Simulation summary

Within LDA, the (11-20) surface of RbBrF6 [R-3m] (3.9 Å film) is found to have an electron affinity of 4.37 eV.